Li3NpV2S6 in C2/m, no. 12 by r2SCAN shifted to the HSE06 gap => direct absorption coefficient at 589 nm 11 per μm
C10H12O2S4W in P-1, no. 2 by r2SCAN+rVV10 shifted to the HSE06 gap => direct absorption coefficient at 589 nm 19 per μm
Bi6CrO12 in R-3, no. 148 by r2SCAN shifted to the HSE06 gap => direct absorption coefficient at 589 nm 45 per μm
Y6BiO12 in R-3, no. 148 by r2SCAN shifted to the HSE06 gap => direct absorption coefficient at 589 nm 21 per μm
C23H15NO in P-1, no. 2 by r2SCAN+rVV10 shifted to the HSE06 gap => direct absorption coefficient at 589 nm 4.7 per μm
BaMg2Bi2 in I4/mmm, no. 139 by r2SCAN+rVV10 shifted to the HSE06 gap => direct absorption coefficient at 589 nm 26 per μm
AgBIF4 in C2/m, no. 12 by r2SCAN+rVV10 shifted to the HSE06 gap => direct absorption coefficient at 589 nm 6.5 per μm
Cs2AgPdO4 in Amm2, no. 38 by r2SCAN shifted to the HSE06 gap => direct absorption coefficient at 589 nm 1.2 per μm, η_max of an ideal 0.5 μm thick solar cell (direct transitions only) 21.5 %
Ba3Sb2P in P-62m, no. 189 by r2SCAN+rVV10 shifted to the HSE06 gap => direct absorption coefficient at 589 nm 12 per μm
CsKZn2Sb2 in P-3m1, no. 164 by r2SCAN+rVV10 shifted to the HSE06 gap => direct absorption coefficient at 589 nm 15 per μm
SbP2O7 in P21, no. 4 by r2SCAN shifted to the HSE06 gap => direct absorption coefficient at 589 nm 17 per μm
NiPd2O2(SeO4) in C2/c, no. 15 by r2SCAN+U shifted to the HSE06 gap => direct absorption coefficient at 589 nm 46 per μm
FrAuBr3 in I4/mmm, no. 139 by r2SCAN+rVV10 shifted to the HSE06 gap => direct absorption coefficient at 589 nm 37 per μm
Fr2AmO4 in I4/mmm, no. 139 by r2SCAN shifted to the HSE06 gap => direct absorption coefficient at 589 nm 3.1 per μm
C17H8F3N5 in P-1 by r2SCAN+rVV10 shifted to the HSE06 gap => direct absorption coefficient at 589 nm 20 per μm
potassium pentaselenide (K2Se5) in C2/m, no. 12 by r2SCAN+rVV10 shifted to the HSE06 gap => direct absorption coefficient at 589 nm 18 per μm
TlGeICl2 in Cm, no. 8 by r2SCAN+rVV10 shifted to the HSE06 gap => direct absorption coefficient at 589 nm 8.8 per μm
Ca5Y3Mn3Ti5O24 in P1, no. 1 by r2SCAN+U shifted to the HSE06 gap => direct absorption coefficient at 589 nm 7.5 per μm
CuAuS in Cmcm, no. 63 by r2SCAN shifted to the HSE06 gap => direct absorption coefficient at 589 nm 8.8 per μm
C28H26N2Te2 in P-1, no. 2 by r2SCAN+rVV10 shifted to the HSE06 gap => direct absorption coefficient at 589 nm 6.2 per μm
RbAuPuSe3 in Cmcm by r2SCAN+rVV10 shifted to the HSE06 gap => direct absorption coefficient at 589 nm 15 per μm
KIr(PO4)2 in C2/m, no. 12 by r2SCAN shifted to the HSE06 gap => direct absorption coefficient at 589 nm 39 per μm
C18H10BF2N3 in P-1 by r2SCAN+rVV10 shifted to the HSE06 gap => direct absorption coefficient at 589 nm 8.5 per μm
Sr3LaMn2Ti2O12 in R-3m, no. 166 by r2SCAN+U shifted to the HSE06 gap => direct absorption coefficient at 589 nm 33 per μm
CdFeCl14 in P1, no. 1 by r2SCAN+rVV10 shifted to the HSE06 gap => direct absorption coefficient at 589 nm 3.8 per μm
Na2PuAlH8 in P2/m, no. 10 by r2SCAN shifted to the HSE06 gap => direct absorption coefficient at 589 nm 13 per μm
Rb2CuRhBr6 in P-3m1, no. 164 by r2SCAN+rVV10 shifted to the HSE06 gap => direct absorption coefficient at 589 nm 5.8 per μm
MnCl2F in C2/m by r2SCAN+U shifted to the HSE06 gap => direct absorption coefficient at 589 nm 2.9 per μm
K2MoBr6 in I4/m, no. 87 by r2SCAN+U+rVV10 shifted to the HSE06 gap => direct absorption coefficient at 589 nm 9.6 per μm
Se2IBr in C2/c, no. 15 by r2SCAN+rVV10 shifted to the HSE06 gap => direct absorption coefficient at 589 nm 56 per μm
TcOF3 in P212121, no. 19 by r2SCAN shifted to the HSE06 gap => direct absorption coefficient at 589 nm 38 per μm
RbKRhCl6 in P312, no. 149 by r2SCAN+rVV10 shifted to the HSE06 gap => direct absorption coefficient at 589 nm 19 per μm